First-principles data

CsCl-type ErMg (100)/orthorhombic ScAlN2 (010) [wurtzite (10-10)] Schottky contact / r2SCAN+rVV10 with HSE06 band edges (remark: this method failed a lab check: a barrier's change between two metals on one substrate; 4f levels left out) / φBn 1.37 eV / φBp 2.84 eV
LaSi2 contact on SiGe (001) / r2SCAN with HSE06 band edges / φBn 0.95 eV / φBp 0.08 eV